Computed values

Within HSE06+D3, a sheet of AgHS (Aem2) (2 layers) is found to have an ionization potential of 6.09 eV. Sc4GeAsTe2 (P2/m) was studied in hybrid DFT (HSE06), where its density of states within about 0.4 eV of the Fermi level equals 0.281 states/eV per atom.